Simulation summary

Calculations on a free-standing (111) slab of monoclinic (P21/c) Hf0.5Zr0.5O2 with 5 cation layers (alternating Hf and Zr planes, 1 HF adsorbed per 49 Å² cell on each surface) with one-shot HSE06 on r2SCAN+rVV10 orbitals and geometries (remark: not checked against measurements; sensitive to the arrangement of H; the k-mesh can miss a band edge) yield a two-surface average ionization energy (IE) of 8.36 eV, an electron affinity E_vac − E_C (avg. of both sides) of 2.80 eV and a computed electronic band gap (counting any surface states) of 5.56 eV.
With r2SCAN+rVV10, we obtain for an unsupported (101) nanosheet comprising 5 cationic layers of t-ZrO2 (P42/nmc) (indexed with a = 3.6 Å, b = 3.6 Å, c = 5.2 Å, no adsorbates) (remark: the same calculation in HSE06 missed its lab check; the k-mesh can miss a band edge) an ionization energy from the bulk VBM averaged over both surfaces of 7.58 eV.
Calculations on a vacuum-separated HfO2 (011) slab containing 8 cation planes and constructed from the non-centrosymmetric orthorhombic structure (space group Pca2_1) (polar axis c, in-plane lattice relaxed, with areas as cut, with 1 × (OH⁻ added on the positive face and H⁺ added on the negative face) per 37 Å² cell) with one-shot HSE06 on r2SCAN+rVV10 orbitals and geometries (remark: this method missed its lab check; sensitive to the arrangement of H; the k-mesh can miss a band edge) yield an IP (bulk VBM, P⁺ surface) of 8.14 eV and an ionization energy from the bulk VBM at the negative polar surface of 7.12 eV.